Calculated properties

NaTl4Np3S8 (space group R-3m) / r2SCAN+rVV10 / closest Np–S contact distance: 2.72 angstrom / closest Na–S contact distance: 2.86 angstrom / closest Tl–S contact distance: 3.14 angstrom